According to PBEsol, Hf2ZrVN4 (space group P4mm) (on the lattice of Hf2ZrTiN4) has a calculated band gap of 0.00 eV. At the N12 level, AlRhIrTa (space group R3m) shows an average volume per atom of 14.8 Å^3/atom. At the PBEsol level, KMg4As3 (space group R-3m) shows an enthalpy of formation of -0.62 eV/atom. At the r2SCAN level, Ag2SrS2 (space group P-3m1) shows an average electron effective mass of 0.19 m0.